Calculated properties

Calculations on a Mg dopant on an Y site in CdYCsSe3 in Cmcm, No. 63 with r2SCAN+rVV10 with HSE06 band edges yield an unpaired electron count at charge +1 of 0.00, an unpaired electron count at charge 0 of 1 and an unpaired electron count at charge -1 of 0.00.
Calculations on a Zn dopant on a Si site in α-quartz silicon(IV) oxide with r2SCAN with HSE06 band edges (remark: further charges may be stable) yield an unpaired electron count at charge 0 of 2, an unpaired electron count at charge -1 of 1 and an unpaired electron count at charge -2 of 0.00.
Calculations on a N dopant on an O site in orthorhombic-I hafnium(IV) oxide (direct coordinates 0.13 0.71 0.37, Wyckoff symbol 8c) with r2SCAN with HSE06 band edges yield an unpaired electron count at charge +3 of 0.00, an unpaired electron count at charge +2 of 1, an unpaired electron count at charge +1 of 0.00, an unpaired electron count at charge 0 of 1 and an unpaired electron count at charge -1 of 0.00.
Calculations on a F dopant on a S site in strontium disulfide in I4/mcm, No. 140 with r2SCAN with HSE06 band edges (remark: further charges may be stable) yield an unpaired electron count at charge 0 of 1 and an unpaired electron count at charge -1 of 0.00.
With r2SCAN+rVV10 with HSE06 band edges, we obtain for an In dopant on a Cd site in ordered Mg0.5Cd0.25Zn0.25Se in I-42m, No. 121 (remark: further charges may be stable) an unpaired electron count at charge +1 of 0.00 and an unpaired electron count at charge 0 of 1.
With r2SCAN with HSE06 band edges, we obtain for a Be dopant on a B site in Sr6ScAlB6O18 in R-3, No. 148 an unpaired electron count at charge +1 of 0.00, an unpaired electron count at charge 0 of 1 and an unpaired electron count at charge -1 of 0.00.
Calculations on an Al dopant on a Si site in fresnoite (TiBa2Si2O8) with r2SCAN with HSE06 band edges yield an unpaired electron count at charge +1 of 0.00, an unpaired electron count at charge 0 of 1 and an unpaired electron count at charge -1 of 0.00.
Calculations on Te vacancy in Cu2Ga2TeS3 in C2 with r2SCAN with HSE06 band edges (remark: further charges may be stable) yield an unpaired electron count at charge +2 of 0.00, an unpaired electron count at charge 0 of 0.00, an unpaired electron count at charge -1 of 1 and an unpaired electron count at charge -2 of 0.00.
Calculations on a Fe dopant on a Zn site in ordered ZnTe0.8S0.2 in Imm2, No. 44 (at (0, 0, 0), Wyckoff 2a) with r2SCAN+rVV10 with HSE06 band edges yield an unpaired electron count at charge +1 of 5, an unpaired electron count at charge 0 of 4 and an unpaired electron count at charge -1 of 3.
Calculations on Te vacancy in ScAlTeO6 in P-31c with r2SCAN with HSE06 band edges (remark: further charges may be stable) yield an unpaired electron count at charge +4 of 0.00, an unpaired electron count at charge +2 of 2, an unpaired electron count at charge +1 of 1, an unpaired electron count at charge 0 of 0.00, an unpaired electron count at charge -1 of 1 and an unpaired electron count at charge -2 of 0.00.
Calculations on a S dopant on a F site in ZnSrF4 in I41/a, No. 88 with r2SCAN with HSE06 band edges (remark: further charges may be stable) yield an unpaired electron count at charge +3 of 0.00, an unpaired electron count at charge +1 of 0.00, an unpaired electron count at charge 0 of 1 and an unpaired electron count at charge -1 of 0.00.
Calculations on an O dopant on a N site in Ca3B2N4 in Pnnm, No. 58 (4g (0.44, 0.73, 0)) with r2SCAN with HSE06 band edges (remark: further charges may be stable) yield an unpaired electron count at charge +1 of 0.00 and an unpaired electron count at charge 0 of 1.
Calculations on a Cl dopant on an O site in dolomite calcium magnesium dicarbonate in R-3, No. 148 with r2SCAN with HSE06 band edges yield an unpaired electron count at charge +1 of 0.00, an unpaired electron count at charge 0 of 1 and an unpaired electron count at charge -1 of 0.00.
Calculations on a native Se interstitial in ordered MgTe0.5Se0.5 in I-42d, No. 122 with r2SCAN+rVV10 with HSE06 band edges (remark: further charges may be stable) yield an unpaired electron count at charge +1 of 1, an unpaired electron count at charge 0 of 0.00 and an unpaired electron count at charge -2 of 0.00.
With r2SCAN with HSE06 band edges, we obtain for a missing Si atom in breyite (monocalcium silicate) in P-1, No. 2 (lattice site 2i, frac. coords [0.27, 0.77, 0.98]) (remark: further charges may be stable) an unpaired electron count at charge +2 of 2, an unpaired electron count at charge +1 of 3, an unpaired electron count at charge 0 of 2, an unpaired electron count at charge -1 of 1, an unpaired electron count at charge -2 of 0.00 and an unpaired electron count at charge -3 of 1.
Calculations on an Al dopant on a Si site in SnTiCa2Si2O10 in P-1, No. 2 with r2SCAN with HSE06 band edges yield an unpaired electron count at charge +2 of 1, an unpaired electron count at charge +1 of 0.00, an unpaired electron count at charge 0 of 1 and an unpaired electron count at charge -1 of 0.00.
Calculations on a Fe dopant on a Li site in LiSi2N3 in Cmc21, No. 36 with r2SCAN with HSE06 band edges yield an unpaired electron count at charge +2 of 5, an unpaired electron count at charge +1 of 4, an unpaired electron count at charge 0 of 3, an unpaired electron count at charge -1 of 2, an unpaired electron count at charge -2 of 1 and an unpaired electron count at charge -3 of 0.00.
Calculations on a missing In atom in In2AgPSe2 in I-4m2, No. 119 with r2SCAN+rVV10 with HSE06 band edges (remark: further charges may be stable) yield an unpaired electron count at charge +1 of 0.00, an unpaired electron count at charge -1 of 0.00 and an unpaired electron count at charge -2 of 1.
Calculations on a Mo dopant on an As site in InAsS4 in I-4, No. 82 with r2SCAN+rVV10 with HSE06 band edges yield an unpaired electron count at charge +1 of 0.00, an unpaired electron count at charge 0 of 1 and an unpaired electron count at charge -1 of 2.
With r2SCAN with HSE06 band edges, we obtain for a Cr dopant on a Sn site in langasite-type SnGa5La3O14 (remark: By its imaginary polar vibration the perfect crystal would distort at 0 K, and these numbers are for the undistorted form) an unpaired electron count at charge +2 of 0.00, an unpaired electron count at charge +1 of 1, an unpaired electron count at charge 0 of 2 and an unpaired electron count at charge -1 of 3.
With r2SCAN with HSE06 band edges, we obtain for antisite F on the O sublattice in SbO2F in Cc, No. 9 (at (0.07, 0.08, 0.75), Wyckoff 4a) (remark: further charges may be stable) an unpaired electron count at charge +1 of 0.00 and an unpaired electron count at charge 0 of 1.
With r2SCAN with HSE06 band edges, we obtain for a native vanadium interstitial in brannerite-type zinc metavanadate (remark: further charges may be stable) an unpaired electron count at charge +5 of 0.00, an unpaired electron count at charge +4 of 1, an unpaired electron count at charge +2 of 3 and an unpaired electron count at charge +1 of 2.
Calculations on a Mg dopant on a Li site in lithium ditungstate in P-1, No. 2 (lattice site 2i, frac. coords [0.14, 0.5, 0.77]) with r2SCAN with HSE06 band edges (remark: further charges may be stable) yield an unpaired electron count at charge +1 of 0.00 and an unpaired electron count at charge 0 of 1.
Calculations on a missing Ba atom in double perovskite barium indium niobate with r2SCAN with HSE06 band edges (remark: further charges may be stable) yield an unpaired electron count at charge +2 of 0.00, an unpaired electron count at charge -1 of 1 and an unpaired electron count at charge -2 of 0.00.
With r2SCAN with HSE06 band edges, we obtain for a missing B atom in Ba3Si2B6O16 in P-1, No. 2 (lattice site 2i, frac. coords [0.48, 0.09, 0.25]) (remark: further charges may be stable) an unpaired electron count at charge +1 of 0.00, an unpaired electron count at charge 0 of 1, an unpaired electron count at charge -2 of 1 and an unpaired electron count at charge -3 of 0.00.
Calculations on a Cl dopant on an O site in pre-perovskite lead(II) titanate (Wyckoff position 8h (0.26, 0.55, 0)) with r2SCAN with HSE06 band edges yield an unpaired electron count at charge +1 of 0.00, an unpaired electron count at charge 0 of 1 and an unpaired electron count at charge -1 of 0.00.
With r2SCAN with HSE06 band edges, we obtain for a vanadium dopant on a Si site in sinoite (disilicon dinitride oxide) an unpaired electron count at charge +1 of 0.00, an unpaired electron count at charge 0 of 1, an unpaired electron count at charge -1 of 2 and an unpaired electron count at charge -2 of 3.
With r2SCAN+rVV10 with HSE06 band edges, we obtain for antisite Cd on the Cs sublattice in CdHoCsTe3 in Cmcm, No. 63 an unpaired electron count at charge +1 of 0.00, an unpaired electron count at charge 0 of 1 and an unpaired electron count at charge -1 of 0.00.
Calculations on Ru on In's site in bixbyite In2O3 in Ia-3 (site 8a at 0 0 0) with r2SCAN with HSE06 band edges (remark: further charges may be stable) yield an unpaired electron count at charge +2 of 3 and an unpaired electron count at charge +1 of 2.
With r2SCAN+rVV10 with HSE06 band edges, we obtain for a missing Mg atom in ordered Mg0.25Cd0.75Te in Amm2, No. 38 (remark: further charges may be stable) an unpaired electron count at charge +2 of 0.00, an unpaired electron count at charge -1 of 1 and an unpaired electron count at charge -2 of 0.00.
Calculations on a missing In atom in In4CdAs4S in R3m, No. 160 (at (0, 0, 0.4), Wyckoff 3a) with r2SCAN+rVV10 with HSE06 band edges (remark: further charges may be stable) yield an unpaired electron count at charge -2 of 1.
With r2SCAN with HSE06 band edges, we obtain for a Ni dopant on a Mg site in ordered Mg0.5Cd0.5O in R3m, No. 160 (remark: further charges may be stable) an unpaired electron count at charge +1 of 3 and an unpaired electron count at charge 0 of 2.